* reaction Ir(acac)3* → Ir(CH3C(O)CC(CH3)O)(acac)2* + H* on Ir(211) predosed with 1.1 acac per nm², 1.82 nm² cell, acac: acetylacetonate: RPBE//rev-vdW-DF2 difference in gas-referenced transition-state energy between the covered and clean surfaces (covered − clean) 0.56 eV
* H2O2* → 2 OH* on Cp-precovered Rh(111) (1.9 Cp/nm²), 1.57 nm² cell: optB88-vdW//rev-vdW-DF2 (remark: the same calculation in rev-vdW-DF2 missed its lab check on clean surfaces' barriers; the clean surface's value is doubtful; the clean surface's cell may differ in width) difference in gas-referenced transition-state energy between the covered and clean surfaces (covered − clean) -0.13 eV
* the reaction Ru(Me-amd)2(CO)2* → Ru(Me-amd)(CO)2* + Me-amd* on Ru(0001) precovered with 5.0 H per nm², 1.59 nm² cell, Me-amd: N,N'-dimethylacetamidinate: rev-vdW-DF2 (remark: this method missed its lab check on clean surfaces' barriers; the search may have missed a lower arrangement of the layer; the clean surface was searched harder than the layer) difference in gas-referenced transition-state energy between the covered and clean surfaces (covered − clean) 0.26 eV
* the reaction Mo(CH2CHCH2)Cp(CO)2* → Mo(cyclo[CCHCHCHCH])(CH2CHCH2)(CO)2* + H* on Mo(321) precovered with 10.8 O per nm², 1.67 nm² cell: optB88-vdW//rev-vdW-DF2 (remark: the same calculation in rev-vdW-DF2 missed its lab check on clean surfaces' barriers; the barrier may be far too high, as the path may not begin at the reactant's lowest pose; the clean surface was searched harder than the layer; it binds differently on the clean surface) difference in gas-referenced transition-state energy between the covered and clean surfaces (covered − clean) 4.20 eV
* reaction Si2Cl6* → 2 SiCl3* on Si-terminated tetragonal MoSi2(112) precovered with 3.0 (Cp) per nm², 1.65 nm² cell: rev-vdW-DF2 (remark: this method missed its lab check on clean surfaces' barriers; the surface itself rearranges; the layer rearranges into a higher form than its reference, and a lower one may exist; the search may have missed a lower arrangement of the layer; the clean surface's value is doubtful; DFT didn't follow the whole path; the clean surface's cell may differ in width; further bonds break past the saddle) difference in gas-referenced transition-state energy between the covered and clean surfaces (covered − clean) 1.44 eV
* SiH4* → SiH3* + H* reaction on dmap-precovered (1.9 dmap/nm²) NiSi(111) with Ni/Si termination, 1.54 nm² cell, dmap: 1-dimethylamino-2-propoxide: r2SCAN+rVV10//rev-vdW-DF2 (remark: the same calculation in rev-vdW-DF2 missed its lab check on clean surfaces' barriers; the layer has a lower arrangement that the search missed; it binds differently on the clean surface; the clean surface's cell may differ in width; the clean surface's value is doubtful) difference in gas-referenced transition-state energy between the covered and clean surfaces (covered − clean) 0.06 eV
* H2* → 2 H* on Si-terminated CoSi2(111) at 9.9 Cl nm⁻² precoverage, 1.12 nm² cell: rev-vdW-DF2 (remark: this method missed its lab check on clean surfaces' barriers; the layer has a lower arrangement that the search missed; the barrier may be too high, as the path starts above the reactants' lowest state; the surface itself rearranges; counts from the reactant's rearranged layer; the top may be too high, as its layer is in a higher form than the reactant's; may include a further rebuilding of the surface; DFT didn't follow the whole path; the clean surface's value is doubtful) difference in gas-referenced transition-state energy between the covered and clean surfaces (covered − clean) 0.97 eV
* reaction Cu(P(CH3)3)(acac)* + H* → Cu(P(CH3)3)* + Hacac* on Al-terminated θ-CuAl2(001) precovered with 16.4 H per nm², 1.83 nm² cell, Hacac: acetylacetone (enol), acac: acetylacetonate: r2SCAN+rVV10//rev-vdW-DF2 (remark: the same calculation in rev-vdW-DF2 missed its lab check on clean surfaces' barriers; the barrier may be far too high, as the path may not begin at the reactant's lowest pose; the surface itself rearranges; the layer rearranges into a higher form than its reference, and a lower one may exist; may include a further rebuilding of the surface; the clean surface was searched harder than the layer; only an estimate, as no saddle converged; the clean surface's cell may differ in width; the clean surface's value is doubtful) difference in gas-referenced transition-state energy between the covered and clean surfaces (covered − clean) 1.39 eV